Calculations on a Zn atom (bonded to 3 O; to 4 O without the defect; 3.38 Å from the defect) at an O vacancy holding one H (charge -1; as H on metal; the missing O was bonded to 4 Zn; nearest metals Zn at 1.7 Å, Zn at 1.8 Å, Zn at 2.3 Å, Zn at 3.2 Å and Zn at 3.4 Å) in amorphous In-Zn oxide (In:Zn = 1:2) with DFT-r2SCAN (remark: not checked against measurements; a learned potential made the glass; it may ionize in a larger cell; metals trap two of the electrons, and in HSE06 such forms are almost never as stable as charge +1; includes a lasting rearrangement of the glass; without the cell's charged background, about 0.2 eV higher per unit of positive charge; with the core hole its sign may differ) yield an initial-state Zn 1s core-level binding energy shift relative to the Zn average in the defect-free film of 0.81 eV and a Zn 1s BE shift (initial state only, same atom, defective minus pristine) of 0.73 eV.

With DFT-r2SCAN, we obtain for a Zn atom (bonded to 4 O and 1 H; to 4 O without the defect; 2.22 Å from the defect) at interstitial H (charge -1; as H on metal; nearest metals Zn at 1.7 Å, Zn at 1.7 Å, Zn at 2.2 Å, Zn at 2.8 Å and Zn at 3.4 Å) in a-Ga-Zn-O (cation ratio Ga:Zn = 1:5) (remark: not checked against measurements; a learned potential made the glass; usually not the lowest form at this charge; without the cell's charged background, about 0.2 eV higher per unit of positive charge; with the core hole its sign may differ) an initial-state Zn 1s core-level binding energy shift relative to the Zn average in the defect-free film of -0.14 eV and a Zn 1s BE shift (initial state only, same atom, defective minus pristine) of 0.01 eV.

With DFT-r2SCAN, we obtain for a Zn atom (bonded to 4 O; 2.57 Å from the defect) at interstitial H (charge -1; as a hydroxyl; nearest metals Ga at 2.3 Å, Ga at 2.6 Å, Zn at 2.6 Å, Ga at 2.7 Å and In at 2.9 Å) in amorphous indium gallium zinc oxide with an atomic ratio of In:Ga:Zn = 3:2:1 (remark: not checked against measurements; a learned potential made the glass; it may ionize in a larger cell; metals trap two of the electrons, and in HSE06 such forms are almost never as stable as charge +1; without the cell's charged background, about 0.2 eV higher per unit of positive charge; with the core hole its sign may differ) an initial-state Zn 1s core-level binding energy shift relative to the Zn average in the defect-free film of 0.42 eV and a Zn 1s BE shift (initial state only, same atom, defective minus pristine) of 0.41 eV.

Calculations on a Zn atom (bonded to 4 O; 3.47 Å from the defect) at an O vacancy (charge 0; the missing O was bonded to 2 In and 1 Zn; nearest metals Zn at 1.2 Å, In at 1.9 Å, In at 2.1 Å, Zn at 3.2 Å and Zn at 3.4 Å) in a-In-Zn-O (cation ratio In:Zn = 1:3) with DFT-r2SCAN (remark: not checked against measurements; a learned potential made the glass; with the core hole its sign may differ) yield an initial-state Zn 1s core-level binding energy shift relative to the Zn average in the defect-free film of -0.12 eV and a Zn 1s BE shift (initial state only, same atom, defective minus pristine) of -0.06 eV.

Calculations on a Zn atom (bonded to 4 O; 2.87 Å from the defect) at an O vacancy holding one H (charge -1; as H on metal; the missing O was bonded to 2 Ga and 1 Zn; nearest metals Ga at 1.9 Å, Zn at 2.1 Å, Ga at 2.6 Å, Zn at 3.0 Å and Zn at 3.1 Å) in a-Ga-Zn-O (cation ratio Ga:Zn = 1:1) with DFT-r2SCAN (remark: not checked against measurements; a learned potential made the glass; metals trap two of the electrons; without the cell's charged background, about 0.2 eV higher per unit of positive charge; with the core hole its sign may differ) yield an initial-state Zn 1s core-level binding energy shift relative to the Zn average in the defect-free film of -0.41 eV and a Zn 1s BE shift (initial state only, same atom, defective minus pristine) of -0.06 eV.

With DFT-r2SCAN, we obtain for a Zn atom (bonded to 3 O; 3.97 Å from the defect) at interstitial H (charge -1; as a hydroxyl; nearest metals Ga at 2.4 Å, Ga at 2.4 Å, Zn at 2.6 Å, Ga at 3.2 Å and Ga at 3.3 Å) in amorphous InGaZnO4 quenched at 3 K/ps (remark: not checked against measurements; a learned potential made the glass; it may ionize in a larger cell; metals trap two of the electrons, and in HSE06 such forms are almost never as stable as charge +1; without the cell's charged background, about 0.2 eV higher per unit of positive charge; with the core hole its sign may differ) an initial-state Zn 1s core-level binding energy shift relative to the Zn average in the defect-free film of 0.67 eV and a Zn 1s BE shift (initial state only, same atom, defective minus pristine) of -0.12 eV.

Calculations on a Zn atom (bonded to 5 O; 3.77 Å from the defect) at an O vacancy with one H 3.7 Å away (charge +1; as H on metal; the missing O was bonded to 3 In and 1 Zn; the metals nearest to the vacant site are Zn at 1.6 Å, In at 2.1 Å, In at 2.6 Å, Zn at 3.0 Å and In at 3.0 Å) in amorphous In-Ga-Zn oxide (In:Ga:Zn = 5:1:3) with DFT-r2SCAN (remark: not checked against measurements; a learned potential made the glass; without the cell's charged background, about 0.2 eV higher per unit of positive charge; with the core hole its sign may differ) yield an initial-state Zn 1s core-level binding energy shift relative to the Zn average in the defect-free film of -0.44 eV and a Zn 1s BE shift (initial state only, same atom, defective minus pristine) of -0.13 eV.

With DFT-r2SCAN, we obtain for a Zn atom (bonded to 4 O; 3.92 Å from the defect) at an O vacancy with one H 2.5 Å away (charge -1; as H on metal; the missing O was bonded to 2 In and 1 Ga; the metals nearest to the vacant site are In at 1.4 Å, Ga at 1.6 Å, In at 2.2 Å, In at 3.2 Å and In at 3.5 Å) in amorphous indium gallium zinc oxide with an atomic ratio of In:Ga:Zn = 10:1:1 (remark: not checked against measurements; a learned potential made the glass; metals trap two of the electrons, and in HSE06 such forms are almost never as stable as charge +1; without the cell's charged background, about 0.2 eV higher per unit of positive charge; with the core hole its sign may differ) an initial-state Zn 1s core-level binding energy shift relative to the Zn average in the defect-free film of -0.04 eV and a Zn 1s BE shift (initial state only, same atom, defective minus pristine) of 0.03 eV.